{"compound": "fluorite-type CoSi2", "space_group": "Fm-3m", "system": "-3% biaxial strain in the (001) plane", "method": "DFT-LDA", "electronic density of states near the Fermi level (within about 0.2 eV) [states/eV per atom]": 0.331, "average Fermi velocity [10⁵ m/s]": 7.487, "ΔE vs. the undeformed cell [meV atom⁻¹]": 17.53, "average of the two in-plane principal stresses (tension taken as positive) [GPa]": -7.605}